{"formula": "YZn₂SbO₆", "sg": "R3, rhombohedral", "xc": "r2SCAN+D3(BJ)", "total (electronic + ionic) dielectric constant": 18.7}
{"formula": "Sc₂GaAl₂N₅", "sg": "R3m, rhombohedral", "xc": "r²SCAN", "total (electronic + ionic) dielectric constant": 36.1}